Calculated properties

Calculations on the band of the antisymmetric deformation of CH3 bonded to C (2 modes per cell) at the reacting site after the step O-MoCl4* + AlEt3 → O-MoEtCl3* + AlEt2Cl (earlier: MoCl5 binds at O-H and loses Cl as HCl) on α-cristobalite SiO2(101) with 4.9 single silanols per nm² (1.6 nm² cell) with r2SCAN+rVV10 (remark: such values missed their lab check in r2SCAN+rVV10; the product may have lower forms) yield a harmonic wavenumber of the band's lowest mode of 1468 cm-1 and a harmonic wavenumber of the band's highest mode of 1480 cm-1.